DFT results

According to SevenNet-l3i5 (machine-learned potential), orthorhombic Ba3O9SnTi2 (space group Cmm2) (+1.2% uniaxial strain along [010]) has a cell volume per atom of 13.9 A^3/atom.
According to HSE06@PBE, a freestanding sheet of GeSb2Te4 (+1.5% biaxial strain in its plane) has a theoretical energy gap of 0.58 eV.
According to PBE, Sc2Al3GaN6 (space group P4mm) has an effective mass of electrons of 0.24 mₑ.
According to MACE-MPA-0+D3(BJ) (machine-learned potential), tetragonal HfO8TiZr2 (space group I-4) (+1% biaxial strain in the (001) plane) has an energy difference ΔE with respect to the unstrained lattice of 3.409 meV atom⁻¹ and an average in-plane stress (tensile positive) of 4.838 GPa.
At the PET-OMat-S (machine-learned potential) level, monoclinic Ge2STe (space group Pm) (+1.6% biaxial strain in the (001) plane, other dimensions held) (remark: without LO-TO splitting) shows a highest optical phonon frequency at Γ of 262 1/cm.
At the SevenNet-l3i5 (machine-learned potential) level, TiMo2B6 (space group R-3m) shows a Voigt–Reuss–Hill shear modulus of 87.93 GPa, an isotropic Young's modulus in the Voigt–Reuss–Hill (VRH) scheme of 239.5 GPa, an elastic stiffness constant C11 of 471.2 GPa, an elastic stiffness constant C12 of 245.0 GPa, an elastic stiffness constant C13 of 213.0 GPa and an elastic stiffness constant C33 of 351.9 GPa.
At the rev-vdW-DF2 level, orthorhombic CdSeTeZn (space group Pmm2) (+2% biaxial strain in the (001) plane, other dimensions held) (remark: without LO-TO splitting) shows a highest optical phonon frequency at Γ of 198 1/cm.
According to PET-MAD-S 1.6 (machine-learned potential), LaSnPb2 (space group P4/mmm) has a bulk modulus B of 42 GPa.
According to PBEsol, Mn2Ni4InGa (space group R-3m) has an average DOS within approximately ±0.2 eV of the Fermi level of 0.660 states/eV per atom, a spin polarisation in the vicinity of the Fermi level of -28.29 % and a maximum local spin moment of 3.361 μ_B.
At the PBEsol level, orthorhombic O5SbTa (space group Pmc2_1) shows an effective mass of electrons of 0.48 mₑ.
According to PET-MAD-S 1.6 (machine-learned potential), monoclinic Cd6Hg2MgTe10Zn (space group Pm) (+2% biaxial strain in the (001) plane) has a cell volume per atom of 35.2 A^3/atom.
According to r2SCAN, orthorhombic CoF7HfRb (space group Cmcm) has a maximum local spin moment of 2.770 μ_B.